Calculated properties

r²SCAN+rVV10 gives the reaction S-S + NH3 → S-NH2 + H-S of one molecule with one S-S bond in vitreous GeS2 (at one 2.06 Å bond picked as typical, with the attacked S bonded to 1 S and 1 Ge, and the leaving S to 1 S and 1 Ge at an angle of 94° to the bond, at the transition state) (remark: a learned potential made the glass; the highest of 2 saddles) a partial-Hessian imaginary frequency (remaining host atoms fixed) of 142 cm⁻¹, a distance between the attacked and leaving S atoms of 3.20 Å, an interatomic distance from the attacked S center to the N of the reacting molecule of 1.80 Å, an interatomic distance between the reacting molecule's N and the migrating H of 1.03 Å and a leaving S–transferred H separation of 4.46 Å. r²SCAN+rVV10 gives the reaction Si-O + CH3OH → Si-OCH3 + H-O of one molecule with one Si-O bond in borophosphosilicate glass with a 3:2:14 molar ratio of boron to phosphorus to silicon (model composition Si28B6P4O75) (at the top of the reaction barrier for one typical 1.6 Å bond, first shell of attacked Si: 4 O, of departing O: 2 Si, starting angle at O 138°) (remark: the glass is a bond-switching model; a higher saddle may lie on the way) a partial-Hessian imaginary frequency (remaining host atoms fixed) of 774 cm⁻¹, an internuclear distance r between the attacked silicon and the leaving oxygen of 1.81 Å, an interatomic distance from the attacked Si center to the O of the reacting molecule of 1.87 Å, an interatomic distance between the reacting molecule's O and the migrating H of 1.34 Å and a leaving O–transferred H separation of 1.12 Å. r²SCAN+rVV10 predicts that the reaction Nb-O + NH3 → Nb-NH2 + H-O of one molecule with one Nb-O bond in vitreous Nb2O5 (at the top of the reaction barrier for one typical 2.05 Å bond, first shell of attacked Nb: 7 O, of departing O: 2 Nb, starting angle at O 110°) (remark: a learned potential made the glass; other bonds change too; the attacked bond doesn't fully break) has a partial-Hessian imaginary frequency (remaining host atoms fixed) of 1232 cm⁻¹, an internuclear distance r between the attacked niobium and the leaving oxygen of 2.10 Å, an interatomic distance from the attacked Nb center to the N of the reacting molecule of 2.41 Å, an interatomic distance between the reacting molecule's N and the migrating H of 1.41 Å and a leaving O–transferred H separation of 1.18 Å. r²SCAN+rVV10 predicts that the reaction Si-O + HBr → Si-Br + H-O of one molecule with one Si-O bond in vitreous HfSiO4 (at one 1.6 Å bond picked for a low transition state and for a low product, with the attacked Si bonded to 4 O, and the leaving O to 2 Si at an angle of 130° to the bond, at the transition state) (remark: a learned potential made the glass; other bonds change too; the highest of 2 saddles; the attacked bond doesn't fully break; a higher saddle may lie on the way) has a partial-Hessian imaginary frequency (remaining host atoms fixed) of 235 cm⁻¹, an internuclear distance r between the attacked silicon and the leaving oxygen of 1.63 Å, an interatomic distance from the attacked Si center to the Br of the reacting molecule of 3.36 Å, an interatomic distance between the reacting molecule's Br and the migrating H of 1.47 Å and a leaving O–transferred H separation of 1.60 Å.